Calculated properties

PBEsol+D3(BJ) run on potassium gallium hydride K2GaH5 (space group P4/mmm, no. 123) finished: hole effective mass (harmonic mean over directions) = 0.591 m_0, Hill-averaged shear modulus G_H = 17.89 GPa, polycrystalline Young's modulus (Hill) = 43.10 GPa, elastic stiffness coefficient c11 = 48.48 GPa, elastic stiffness coefficient c12 = 0.18 GPa
r²SCAN+D3(BJ) run on Mg2Ga2S2Se3 (space group P-3m1, no. 164) finished: hole effective mass (harmonic mean over directions) = 0.567 m_0
MS-B86bl run on scandium molybdenum nitride Sc2MoN4 (space group Fddd, no. 70) finished: hole effective mass (harmonic mean over directions) = 0.957 m_0
DFT-r2SCAN run on Hg2Zn3SSe4 (space group R3m, no. 160) finished: hole effective mass (harmonic mean over directions) = 0.204 m_0
DFT-r2SCAN run on Mg2ZnCd3S2Se4 (space group P1) finished: hole effective mass (harmonic mean over directions) = 0.482 m_0, highest Γ-point phonon frequency of the simulation cell = 347.5 cm-1, excess enthalpy over a mechanical mixture of Cmc21 MgCd2SSe2 and Cmc21 MgZn2SSe2 = 3.479 meV per atom
SCAN+rVV10 run on CdZn3Se2Te2 (space group R3m) finished: hole effective mass (harmonic mean over directions) = 0.232 m_0
WC run on Cd2Pb2SeTe3 (space group P3m1, no. 156) finished: hole effective mass (harmonic mean over directions) = 0.939 m_0
DFT-PBEsol run on Ag2ZnSiS4 (space group I-4, no. 82) finished: hole effective mass (harmonic mean over directions) = 0.915 m_0, Hill-averaged shear modulus G_H = 21.09 GPa, polycrystalline Young's modulus (Hill) = 57.76 GPa, elastic stiffness coefficient c11 = 96.23 GPa, elastic stiffness coefficient c12 = 66.34 GPa
DFT-PBEsol run on Cs2Na2STe (space group P4mm, no. 99) finished: hole effective mass (harmonic mean over directions) = 1.018 m_0, Hill-averaged shear modulus G_H = 9.56 GPa, polycrystalline Young's modulus (Hill) = 24.55 GPa, elastic stiffness coefficient c11 = 34.23 GPa, elastic stiffness coefficient c12 = 7.00 GPa
DFT-r2SCAN run on Pb5Se4Te (space group Immm) finished: hole effective mass (harmonic mean over directions) = 0.130 m_0
DFT (LDA) run on AgCuZnSiSe4 (space group I-4) finished: hole effective mass (harmonic mean over directions) = 0.806 m_0
DFT-r2SCAN run on potassium silver titanium selenide K2Ag2TiSe4 (space group C222, no. 21) finished: hole effective mass (harmonic mean over directions) = 0.702 m_0
SG4 run on cesium potassium lanthanum iodide Cs2KLaI6 (space group Fm-3m, no. 225) (remark: doubtful) finished: hole effective mass (harmonic mean over directions) = 1.404 m_0
DFT-PBEsol run on sodium lithium tin oxide Na2Li2SnO4 (space group C2/m, no. 12) (remark: doubtful) finished: hole effective mass (harmonic mean over directions) = 1.642 m_0
r²SCAN+SOC run on Cu4SiGeS4Te2 (space group Cm, no. 8) finished: hole effective mass (harmonic mean over directions) = 0.313 m_0
DFT (LDA) run on strontium tin telluride SrSnTe2 (space group Cm, no. 8) finished: hole effective mass (harmonic mean over directions) = 0.220 m_0
DFT-HSE06 run on Mg4GeSe3S2 (space group Cm, no. 8) finished: hole effective mass (harmonic mean over directions) = 0.189 m_0, highest Γ-point phonon frequency of the simulation cell = 264.6 cm-1, excess enthalpy over a mechanical mixture of I4 Mg4GeS5 and I4 Mg4GeSe5 = 9.908 meV per atom
DFT-r2SCAN run on aluminum zirconium titanium oxide Al4ZrTiO10 (space group Amm2, no. 38) finished: hole effective mass (harmonic mean over directions) = 1.123 m_0
TASK run on Rb3AlH6 (space group Fm-3m) finished: hole effective mass (harmonic mean over directions) = 1.939 m_0
r²SCAN+D3(BJ)+SOC run on NaAlSiSe4 (space group I-4, no. 82) finished: hole effective mass (harmonic mean over directions) = 1.159 m_0
GAM run on BiSbSTeSe (space group Cm) finished: hole effective mass (harmonic mean over directions) = 0.521 m_0
MS-B86bl run on Sr6Al4As5P3 (space group P1, no. 1) finished: hole effective mass (harmonic mean over directions) = 0.363 m_0
r²SCAN+D3(BJ) run on Sb2S2Se (space group R-3m, no. 166) (remark: doubtful) finished: hole effective mass (harmonic mean over directions) = 0.840 m_0
TASK run on barium calcium tin oxide BaCaSn2O6 (space group Imm2, no. 44) (remark: doubtful) finished: hole effective mass (harmonic mean over directions) = 2.007 m_0